Formula  Symmetry  System  Method  Result
ZrHfO4  P-4m2, no. 115  -  DFT-PBE  lowest ω_opt(Γ) (< 0 if imaginary) 62.76 cm-1
BaZnOS  Cmcm  -1% uniaxial strain along [100]  DFT-r2SCAN  longest center-to-vertex distance in the S coordination polyhedron 2.316 Å; mean lateral strain ε_lat 0.291 %